DFT results

Calculations on B2 AgCl with HSE06 yield a calculated bandgap energy of 2.00 eV. In experiments on AgCl (Fm-3m), the band gap is 3.2 eV (298 K).
With HSE06, we obtain for CuY₂LiSe₄ in #156 a calculated bandgap energy of 2.28 eV.
Calculations on NiFeP2S6 in C2 with r2SCAN+rVV10 yield a calculated bandgap energy of 0.91 eV.
Calculations on Zn₂AgBS₄ in #82 with r2SCANh yield a calculated bandgap energy of 2.79 eV.
With r²SCAN, we obtain for La3RhAu4Zn in Amm2 (no spin) a calculated bandgap energy of 0.00 eV.
With r²SCAN, we obtain for GaMnLu in #38 a calculated bandgap energy of 0.00 eV.
With HSE06, we obtain for CdSr₃Br₈ in #166 a calculated bandgap energy of 3.77 eV.
Calculations on SrLu2HfO6 in R3 with r²SCAN yield a calculated bandgap energy of 4.98 eV.